DFT results

Crystal; Space group; System; Method; Result
RbSi3As3; Pmn21; -; r2SCAN+rVV10; "shear modulus G 18 GPa; tensile modulus 45 GPa"
cubic spinel Ga2ZnO4; -; wavelength: 266, thickness: 1200, diameter: 40, bias: 3, gap: HSE06, bands: semilocal; AMSET (on r2SCAN's bands); "electron mobility in the photodiode 331.5 cm²/(V s); hole drift mobility in the photodiode 19.1 cm²/(V s)"
rhombohedral WAl6O12; R-3; -; r2SCAN meta-GGA; "electronic dielectric constant 3.85; lowest zone-center optical phonon frequency 197 1/cm; highest optical phonon frequency for q → 0 including the nonanalytic term 896 1/cm"
monoclinic TlAsSe2; Cc; -; r2SCAN+rVV10; E_form -0.3 eV per atom
rhombohedral SnRaF6; R-3; temperature: 300, mass of: Ra, mass: 137.3; Boltzmann equation in the hybrid HSE06, with Ra's mass set to 137.3; "off-diagonal share of the phonon thermal conductivity at room temperature in an HSE06 BTE calculation with the mass of one atomic species changed 21.43 %; HSE06-BTE ratio of four-phonon to total scattering for heat-conducting modes at room temperature, with the mass of one atomic species altered 30.2 %; phonon mean free path at 50% cumulative lattice thermal conductivity at room temperature (BTE, HSE06, one element's mass changed) 3.6 nm; κ_lat(300 K) along the a axis from the BTE with HSE06 force constants and mass substitution on one element 1.14 W m⁻¹ K⁻¹; κ_L along b at room temperature (BTE, HSE06, one element's mass modified) 1.14 W m⁻¹ K⁻¹; c-axis lattice thermal conductivity κ_l at room temperature from Boltzmann transport with the HSE06 hybrid functional and a modified mass for one element 1.38 W m⁻¹ K⁻¹"
monoclinic BeCo3Si4; C2/m; -; DFT (PBEsol); E_form -0.5 eV per atom
TaW2B; Cmcm; (041) surface; r2SCAN meta-GGA; specific surface energy 4.0 J m⁻²
rhombohedral TiFe2MnO6; R3; -; r2SCANh; calculated energy gap 1.6 eV